Computed values

When CuMo$_{2}$O$_{8}$Sb in C2/c, #15 is calculated with HSE, the calculated direct band gap is 1.58 eV.
When rhombohedral Sn$_{5}$P$_{6}$O$_{24}$ in R3, #146 is calculated with r²SCAN, the ρ$_{calc}$ is 4.11 g/cm³, the E$_{compound}$ − E$_{competing}$ phases is -3 meV/atom and the energy of cohesion is 5.17 eV/atom.
We ran r²SCAN on the (121) surface of YAlS3 in Pnma and found that its E$_{surf}$ is 0.6 J/m^2.
When K3Fe6Co18GeP14 in Cmm2 is calculated with r²SCAN, the bulk elastic modulus is 94 GPa.
We ran a learned potential, on a structure that the potential relaxed and DFT didn't on MgW2N3 in P63/mmc and found that its mean atomic volume of the structure optimised with a machine-learned potential and not with DFT is 9.78 Å^3/atom, its energy of formation ΔE$_{f}$ from a machine-learned interatomic potential at the geometry optimized with that potential rather than DFT is -0.661 eV/atom and its MLIP energy above competing phases (MLIP-relaxed structure, no DFT relaxation) is 95 meV/atom.
When monoclinic ZnHg$_{2}$Br$_{2}$Cl$_{2}$ in C2, #5 is calculated with r2SCAN+rVV10, the elastic shear modulus is 8 GPa and the elastic modulus is 21 GPa.
We ran r²SCAN on monoclinic Sc$_{2}$BaO$_{4}$ in C2/c, #15 and found that its heat of formation is -3.6 eV/atom.
When tetragonal Ga$_{2}$MgSiP$_{4}$ in I$\bar{4}$2m, #121 is calculated with r²SCAN, the elastic shear modulus is 47 GPa and the elastic modulus is 119 GPa.
We ran r²SCAN on the (331) surface of Heusler Co2MnSb in Fm-3m and found that its work function φ is 4.2 eV.
When orthorhombic SnPdTe in Pbca, #61 is calculated with r²SCAN, the volume is 24 Å^3/atom.
When monoclinic Ta$_{3}$Sm$_{2}$NdO$_{12}$ in C2/c, #15 is calculated with r²SCAN, the ion-clamped dielectric constant is 4.30, the wavenumber of the lowest optical phonon at the Γ point is 81 cm⁻¹ and the maximum zone-center phonon frequency with LO-TO splitting is 826 cm⁻¹.
We ran r²SCAN on rhombohedral Ti$_{12}$Li$_{8}$B$_{32}$F in R$\bar{3}$m, #166 and found that its volume is 9 Å^3/atom.